First-principles data

| Formula | Symmetry | expt. | Theory | Remark | Result |
|---|---|---|---|---|---|
| TaTe2Zr2 | I4/mmm, No. 139 | - | r2SCAN+rVV10 | - | volume 24.3 Å³/atom |
| Ce3O12Y4 | R3, No. 146 | - | the RPA on formation and cohesion (on PBEsol's orbitals) | - | formation energy by the RPA -3.73 eV per atom |
| GeIr7Zr2 | I4/mmm, No. 139 | - | GGA-PBE | - | energy of formation -0.60 eV/atom |
| CeFrO7V2 | R3m, No. 160 | - | r²SCAN | the magnetic order is undecided | net moment 0.09 μB/atom |
| InCrF6 | R-3 | - | r2SCAN+U | - | energy of formation -2.94 eV/atom |
| F12Hg3Na2 | P-1, No. 2 | - | r²SCAN | the magnetic order is undecided | net moment 0.00 μB/atom |
| LaO6SrV2 | P1, No. 1 | - | r2SCAN+U | - | net moment 0.00 μB/atom |
| FeF2 | Pbcn | FeF2 (P42/mnm): ordered moment 4 μB (for Fe, 23 K); FeF2 (amorphous): saturation moment per atom 1.3 μB (film, approximate; saturated at high field, below 21 K, magnetization) | GGA-PBE | - | largest atomic moment 3.38 μB; magnetisation 0.00 T; lead of parallel spins over the best other order -51 meV per magnetic atom |
| beta-C2NiO4 | - | - | r2SCAN+U fit to orders, Monte Carlo | - | Néel temperature by the fit to orders 50 K |
| Ba3Fe2O9Ru | R3m, No. 160 | - | HSE | - | band gap by HSE06 2.20 eV |
| ordered CsGe0.5Si0.5 | C2, No. 5 | - | r²SCAN | - | energy of formation -0.23 eV/atom |
| CrPSe4 | C2/m, No. 12 | - | r2SCAN+rVV10 | - | energy of formation -0.42 eV/atom |
| IrMn2 | Pnma, No. 62 | - | r²SCAN | - | volume 14.1 Å³/atom |
| CrLiScSe3 | P6322, No. 182 | - | r2SCAN+rVV10 | - | net moment 0.67 μB/atom |
| Cs2S5Si2 | C2, No. 5 | - | HSE | - | calculated band gap 4.21 eV |
| Cd3Sm | I4/mmm, No. 139 | - | r²SCAN | - | volume 24.0 Å³/atom |
| BeCa2IrO6 | Pc, No. 7 | - | r²SCAN | - | largest atomic moment 1.03 μB; magnetisation 0.00 T; lead of parallel spins over the best other order -38.9 meV per magnetic atom |
| FeO8Sb3 | Amm2, No. 38 | - | r2SCAN+U | - | energy of formation -1.49 eV/atom |
| Br3CrCs | P63/mmc, No. 194 | - | r2SCAN+rVV10 | - | spin polarisation of a current along its best direction 0.0 %; largest altermagnetic splitting 0.04 eV; lead of the best altermagnetic order over the best other 8.2 meV per magnetic atom |
| Cs2SnI2Cl2 | Fmm2 | - | r2SCAN+rVV10 | - | energy above competing phases -8 meV/atom |
| CoMn2O6Ta | P1, No. 1 | - | r²SCAN | - | density 6.82 g/cm³; energy above competing phases 68 meV/atom; cohesive energy 5.82 eV/atom |
| ordered Hf0.75Zr0.25O2 | Pm, No. 6 | - | r²SCAN | - | density 10.49 g/cm³; energy above competing phases 109 meV/atom; cohesive energy 7.64 eV/atom |
| InNbNi2 | Fm-3m, No. 225 | - | r²SCAN | - | energy of formation -0.20 eV/atom |
| Pt3Sn4U3 | I-43d, No. 220 | - | GGA-PBE | - | volume 23.1 Å³/atom |